Calculated properties

Within r²SCAN, the (010) surface of YMg5Rh6 (space group Cmmm) (ending in Mg2Rh2 over YMgRh2) is found to have a surface energy γ of 1.67 J/m². Within r²SCAN+rVV10, a (001)-oriented KPdPS4 surface (space group P4_2/mnm, no. 136) (outermost layer half a layer of K, subsurface S) is found to have a surface energy γ of 0.25 J/m². The (100) surface of LaTiF7 (space group P21/c) (ending in F over TiF4) was studied in r²SCAN, where its surface energy γ equals 0.28 J/m². The (101) surface of gamma-Nb4N3 (space group I4/mmm) (ending in half a plane of Nb over NbN) was studied in r²SCAN, where its surface energy γ equals 2.62 J/m². Within r²SCAN, the (111) surface of Sc2PtZn (space group Fm-3m) (ending in half a plane of Zn over Sc) is found to have a surface energy γ of 1.45 J/m². Within r²SCAN+rVV10, the (01-111) surface of PtSe (space group R-3m) (ending in Se (out of PtSe) over PtSe, PtSe, Pt (out of PtSe) and PtSe) is found to have a surface energy γ of 0.72 J/m². The (10-10) surface of IrGe4 (space group P3121) (ending in Ge over Ge) was studied in r²SCAN, where its surface energy γ equals 1.11 J/m². Within r²SCAN, a (010)-oriented Y2Ir5B4 surface (space group Fmmm, no. 69) (outermost layer half a layer of Y2Ir, subsurface 2 B) is found to have a surface energy γ of 2.07 J/m². a (101)-oriented DyNi2B2 surface (space group C2/c, no. 15) (outermost layer NiB, subsurface Dy) was studied in r²SCAN, where its surface energy γ equals 2.40 J/m². Within r²SCAN, a (10-10)-oriented CaZnSn surface (space group P6_3/mmc, no. 194) (outermost layer Zn (out of ZnSn), subsurface Sn (out of ZnSn) and 2 Ca) is found to have a surface energy γ of 0.89 J/m². Within r²SCAN+rVV10, a (110)-oriented Ba7B4S13 surface (space group C2/c, no. 15) (outermost layer half a layer of Ba2S2, subsurface S) is found to have a surface energy γ of 0.72 J/m². Within r²SCAN+U, a (110)-oriented chromous chloride surface (space group Pnnm, no. 58) (outermost layer Cl, subsurface Cl and 2 Cr) is found to have a surface energy γ of 0.09 J/m².